Calculated properties

formula, space group, case, theory, remark, result
monoclinic Hf3S4SeTe, "Cm, #8", "2D form, layer number N = 1", rVV10, -, ΔE_f -1.37 eV per atom
tetragonal Mg2WPd9, "P4/mmm, #123", "Al(Mg), substituted fraction x = 1/8", r²SCAN+SOC, doubtful: it includes the strain energy of another functional's geometry, substitution energy -0.63 eV
Sr2Mn2SnO8, C2/m, "(110) surface, 10.4 Å film", PBEsol, -, largest on-site spin moment 2.495 μ_B
orthorhombic GeAl2O4, "Ama2, #40", "neutral Ge(i), 42-atom simulation cell, with respect to the elemental phases", r2SCAN, -, defect formation enthalpy ΔH_f 4.22 eV
orthorhombic Si2CGe, "Fmm2, #42", "(1 1 0) surface plane, film 4.9 angstroms in thickness", PBEsol, -, E_surf 1.23 J m⁻²
Mn2Sn3O8, C2/m, "(100) surface, 10.0 Å film", WC, doubtful: it includes the strain energy of another functional's geometry, E_surf 0.53 J m⁻²
orthorhombic Rh2B, "Pnnm, #58", "(0 0 1) surface plane, film 4.7 angstroms in thickness", rev-vdW-DF2, -, vacuum work function 5.36 eV
NiMoO4, Cmcm, "(110) surface, 4.7 Å film", HSE06, -, ionization potential (IP) 8.48 eV
monoclinic Sc6HfZrO12, "Pm, #6", -, HSE06, -, volume per atom 11.0 A^3/atom
hexagonal Y2NiSi3, "P6/mmm, #191", "neutral V(Y) (next to 12 Si), 24-atom host supercell", r2SCAN, -, average outward relaxation of the first-neighbor shell around the defect 0.006 angstrom; largest displacement of a host atom 0.059 angstrom
Ni2AuZn, -, "(100) film, about 8 Å thick (on the ordered crystal's own axes), with Pt for the outermost Au", HSE12s, "doubtful: the cells may be in different spin or electronic states, so their differences needn't come from the stated change", vacuum work function 4.64 eV
CsCl-type ThSb, -, "(1 1 0) surface plane, film 16.2 angstroms in thickness", r²SCAN+SOC, -, DOS near E_F (about ±0.2 eV) 0.962 states/eV per atom
monoclinic Zr3TaSe7Te, "Cm, #8", -, rVV10, -, volume per atom 25.9 A^3/atom
tetragonal Co4PdAl5, "P4/mmm, #123", -, BEEF-vdW, -, DOS near E_F (about ±0.2 eV) 0.366 states/eV per atom
triclinic Mg4CdZn3O8, "P1, #1", "neutral V(Mg) (site 1 of 4), 32-atom simulation cell, with respect to the elemental phases", SevenNet-0 (machine-learned potential), -, defect formation enthalpy ΔH_f 7.73 eV
PdAuAl4, -, "(101)-oriented film, around 14 Å thick, {111} surface in the parent cubic setting", optPBE-vdW, doubtful, DOS near E_F (about ±0.2 eV) 0.430 states/eV per atom